First-principles data

cubic Ag (silver) [Fm-3m, cubic], isolated 3.08 nm thick (100) slab, thickness of 15 atomic planes; r2SCAN (remark: not checked against measurements); energy per atom relative to the bulk crystal at 0 K: 0.070 eV/atom; (E − E_bulk)/A at 0 K (A the nominal surface area): 1.00 J m⁻²
a-InZnO (In:Zn = 1:5), Zn atom (bonded to 3 O; 2.44 Å from the defect) at interstitial H (charge -1; as a hydroxyl; nearest metals Zn at 2.3 Å, Zn at 2.4 Å, Zn at 2.4 Å, Zn at 2.5 Å and In at 2.8 Å); r2SCAN (remark: not checked against measurements; a learned potential made the glass; it may ionize in a larger cell; metals trap two of the electrons, and in HSE06 such forms are almost never as stable as charge +1; without the cell's charged background, about 0.2 eV higher per unit of positive charge; with the core hole its sign may differ); initial-state Zn 1s core-level shift (CLS) from the mean Zn binding energy in the defect-free film: 0.94 eV; Zn 1s binding energy shift without final-state effects, relative to the same atom in the absence of the defect: -0.09 eV
near-interface Si dangling bond with two O and one Si back-bonds at SiO2 on Si(110), 1.4 Å into the amorphous SiO2 from interface 1, total charge 0, reaction: Si• + H2O → Si-OH + H; r2SCAN+rVV10 (remark: one path at one site in one model; the released atom ends up bonded, not free; an end point may not be fully relaxed; more than one step, with one saddle converged; the path dips below its start; not checked against measurements); forward energy barrier: 0.44 eV
Cu cluster with 2 atoms on Al(111), lowest-energy isomer identified, without surface reaction; PBEsol (remark: the same calculation in r2SCAN+rVV10 missed its lab check); E_b/n relative to isolated adatoms (positive = attractive): 0.22 eV; energy to remove one atom from the cluster as an isolated adatom: 0.45 eV; energy per atom relative to the bulk metal: 0.70 eV; binding energy per atom relative to free atoms (positive = bound): 3.38 eV
gaseous GeMe4, name: tetramethylgermane; ωB97M-V without VV10//ωB97X-D3(BJ) (remark: not checked against measurements); mean static electronic polarizability volume α′: 12.4 Å³
P42/nmc tetragonal HfO2 containing 6.25% silicon on the metal sites, +2% biaxial strain relative to the polar phase's (001) plane, lowest-energy orientation for this phase, one Hf30Si2O64 SQS cell; PBEsol (remark: not checked against measurements; the tetragonal cell is distorted, and is tetragonal only on average); pseudocubic lattice parameter, shortest axis: 5.004 Å; length of the middle pseudocubic axis: 5.087 Å; max(a_pc, b_pc, c_pc): 5.370 Å
gaseous GeMeF3, name: trifluoro(methyl)germane; ωB97M-V//ωB97X-D3(BJ); ΔE_relax (cation, neutral geometry → cation geometry): -1.07 eV
c-boron nitride, pair made of a missing B atom and B-site C, ground-state configuration in each charge state; DD-r2SCAN (remark: not checked against measurements); V_rel (q = 0): -0.3 Å³; min. slope of formation energy vs. (001) biaxial tensile strain across orientational variants of the defect, charge 0: -15 meV/%; upper bound over defect orientations of the formation energy change per unit tensile biaxial strain in the (001) plane, defect charge 0: 28 meV/%; strain derivative of the defect formation energy for uniaxial stress along [110] (tensile strain positive), charge state 0, minimum over defect orientations: -50 meV/%; rate of change of the formation energy with uniaxial-stress tensile strain along [110], q = 0, highest value over orientations: 45 meV/%
polar dissociation of an isolated Mo(CO)4(PF3) molecule to Mo(CO)3(PF3)⁻ and CO⁺ by electron impact; ωB97M-V//ωB97X-D3(BJ) (remark: not checked against measurements); minimum energy thermochemically required for the reaction at 0 K: 14.03 eV
Ge(111) surface with each topmost Ge atom bonded to one H atom, etch step (*Ge)3GeH + HCl(g) → (*Ge)2GeHCl + *GeH (HCl breaking the Ge-Ge back bond), simulation box with 1.25 nm² in-plane area; transition-state theory on r2SCAN+rVV10 (remark: this method missed its lab check on barriers); decadic logarithm of the barrier-crossing frequency per vacant site in s⁻¹ from the gas at 1 Torr and 25 °C: -23.9; decadic logarithm of the barrier-crossing frequency per vacant site in s⁻¹ from the gas at 1 Torr and 250 °C: -12.3; decadic logarithm of the barrier-crossing frequency per vacant site in s⁻¹ from the gas at 1 Torr and 600 °C: -5.9; log₁₀ of the surface reaction rate constant k (s⁻¹) from the adsorbed state at 25 °C: -17.1
cyclo[CH2CH2CH2CHCHCH] adsorbed on Co(0001); RPBE//rev-vdW-DF2 (remark: the same calculation in rev-vdW-DF2 missed its lab check); formation energy (reference species: CH4(g), H2(g)): 6.76 eV
amorphous InGaZnO4 generated with a cooling rate of 3 K/ps, O atom (bonded to 1 In, 1 Ga and 1 Zn; 3.75 Å from the defect) at an O vacancy (charge +2; the missing O was bonded to 2 In, 1 Ga and 1 Zn; nearest metals In at 2.3 Å, Zn at 2.4 Å, In at 2.4 Å, Ga at 2.7 Å and Zn at 3.2 Å); r2SCAN (remark: not checked against measurements; a learned potential made the glass; without the cell's charged background, about 0.2 eV higher per unit of positive charge; with the core hole its sign may differ); initial-state O 1s core-level shift (CLS) from the mean O binding energy in the defect-free film: 0.33 eV; O 1s binding energy shift without final-state effects, relative to the same atom in the absence of the defect: 0.22 eV